With r2SCAN+rVV10, at 0 K, by one route, we obtain for SrNb₂Se₄ [Pmn2₁] a spontaneous polarisation of 18.4 μC cm⁻².
With DFT (r2SCAN), we obtain for HgIn₂S₄ [I4̄] a r2SCAN electronic dielectric constant of 6.07.
Calculations on Rb3Ta3V2O14 [P31m] with DD-r2SCANH with spin-orbit coupling yield a difference between the lowest direct and fundamental band gaps (E_dir − E_g) in DD-r2SCANH of 0.53 eV.
Calculations on AgAuCd₂ [Fm3̄m] with DFT (r2SCAN) yield a magnetic moment per atom of 0.00 μB/atom.
Calculations on ordered HfSe₀.₅S₁.₅ [R3̄m] with hybrid DFT (HSE06) yield a calculated VBM–CBM gap of 1.38 eV.
When ZnO (P63mc) is measured, the saturation moment per atom is 0.0045 μB (298 K, defect-induced, 480 nm sputtered oxygen-tuned film; thicker films diamagnetic, SQUID magnetometry). Calculations on ZnO [F-43m] with DFT (r2SCAN) yield a magnetic moment per atom of 0.00 μB/atom.
With DFT (r2SCAN), we obtain for BaCaAs2O7 [P-1] a crystal density of 4.41 g/cm³, a formation energy ΔE_cp relative to the most competing phases of -6 meV/atom and an atomization energy per atom of 4.99 eV per atom.
Calculations on Sc2Fe3Ga [P63/mmc] with r2SCAN+rVV10 yield a crystal density of 6.04 g/cm³, a formation energy ΔE_cp relative to the most competing phases of 11 meV/atom, an atomization energy per atom of 4.67 eV per atom and a DOS at the Fermi level of 0.51 per eV per atom.
With DFT (r2SCAN), we obtain for Ba2CuPO [P63/mmc] a volume of 22.4 Å^3/atom.
With DFT (r2SCAN), we obtain for dehydrated K-natrolite (K₂Al₂Si₃O₁₀) a crystal density of 2.41 g/cm³, a formation energy ΔE_cp relative to the most competing phases of 22 meV/atom and an atomization energy per atom of 6.03 eV per atom.
Calculations on ZrTcSi [P-62m] with DFT (PBEsol) yield a thermal pressure coefficient at room temperature (PBEsol) of 3.80 MPa/K.
Calculations on K3H [P-3m1] with DFT (r2SCAN) yield an electrical resistivity at 300 K of 7.8 μΩ-cm.